Calculated properties

Calculations on ordered Ga₀.₂₅Al₀.₇₅Sb₀.₅As₀.₅ (Amm2) with revPBE (remark: doubtful: it includes the strain energy of another functional's geometry) yield a ΔE_mix vs. Amm2 GaAl₃As₄ and Amm2 GaAl₃Sb₄ of 32.60 meV/atom.